V2MoIr [Fm-3m, no. 225], substitutional Zr impurity at the vanadium site (Zr_{V}), 1 of 16 replaced / PBEsol / DOS within ~0.4 eV of E_F 1.100 states/eV per atom
TaSi2 [P3112, no. 151], substitutional vanadium impurity at the Si site, 1 of 18 replaced / HSE06 / DOS within ~0.4 eV of E_F 0.264 states/eV per atom
BaAgAl3 [I4mm], neutral Ba vacancy, 25-atom cell / r²SCAN+SOC / DOS within ~0.4 eV of E_F 0.431 states/eV per atom
NbMo2ReS8 [Pmm2, no. 25], substitutional N impurity at the S site (NS) (next to 1 Mo and 2 Nb), 1 of 16 replaced / r²SCAN+D3(BJ) / DOS within ~0.4 eV of E_F 0.364 states/eV per atom
Pt8Ag [I4/mmm, no. 139], neutral Pt vacancy (VPt) (next to 2 Ag and 8 Pt), calculated in a cell of 27 atoms / r2SCAN / DOS within ~0.4 eV of E_F 0.991 states/eV per atom
A15 Ta3Au [Pm-3n], Nb substituting for Au, 25% Nb / HSE06 / DOS within ~0.4 eV of E_F 0.597 states/eV per atom
MgCo6Zn6 [C2/m], Rh substituting for Co (site 1 of 2), 1 in 12 / HSE06 / DOS within ~0.4 eV of E_F 0.239 states/eV per atom / near-E_F spin polarization 18.19 % / total spin magnetic moment of the cell 18.77 μ_B / highest spin moment of any atom 1.895 μ_B
TiIr2In [P4/mmm, no. 123], neutral Ti vacancy (VTi), calculated in a cell of 32 atoms / SOGGA11 / DOS within ~0.4 eV of E_F 0.372 states/eV per atom
Sr5Au2Sn5 [C2/m, no. 12] / LDA / DOS within ~0.4 eV of E_F 0.559 states/eV per atom
CoNi3Ge2Si2 [Amm2, no. 38], substitutional Al impurity at the Co site (AlCo), 1 of 4 replaced / r²SCAN+rVV10 / DOS within ~0.4 eV of E_F 0.307 states/eV per atom
NpPt3 [P63/mmc], neutral Pt vacancy (site 1 of 2), 32-atom cell / PBEsol+D3(BJ)-ATM / DOS within ~0.4 eV of E_F 1.994 states/eV per atom / near-E_F spin polarization 91.52 % / total spin magnetic moment of the cell 25.08 μ_B / highest spin moment of any atom 3.003 μ_B
orthorhombic Cu2GeSe3, substitutional Au impurity at the Ge site (AuGe), 1 of 5 replaced / HSE06 / DOS within ~0.4 eV of E_F 0.222 states/eV per atom
SrCoO2Br [Cmcm, no. 63], substitutional Cl impurity at the Br site (ClBr), 1 of 6 replaced / PBEsol / DOS within ~0.4 eV of E_F 0.471 states/eV per atom / near-E_F spin polarization -97.69 % / total spin magnetic moment of the cell 12 μ_B / highest spin moment of any atom 1.562 μ_B
V3RhAu [I4mm] / LDA / DOS within ~0.4 eV of E_F 0.912 states/eV per atom
D0c Pt3Al / HSE06 / DOS within ~0.4 eV of E_F 0.391 states/eV per atom
Ga4AlN4P [Imm2, no. 44], neutral Al-on-P antisite defect (AlP), calculated in a cell of 50 atoms / HSE06 / DOS within ~0.4 eV of E_F 0.059 states/eV per atom